Computed values

YBi2O4F in P4/mmm by r2SCAN shifted to the HSE06 gap → long-wavelength refractive index 2.15, optical permittivity ε_opt 4.63, refractive index at a wavelength of 589 nm 2.24, optical anisotropy Δn in the long-wavelength limit 0.015, double refraction for 589 nm light 0.068, threshold energy for direct absorption of 1 per micrometer 2.60 eV